We ran PET-OMAD-S (machine-learned potential) on Ga1 Li1 Pd1 Pt1 in #99 (remark: doubtful: the cell is unstable against strain in DFT) and found that its elastic tensor component C11 is 95.79 GPa, its elastic tensor component C12 is 169.2 GPa, its elastic tensor component C13 is 104.5 GPa, its elastic tensor component C33 is 193.0 GPa and its elastic tensor component C44 is 64.35 GPa.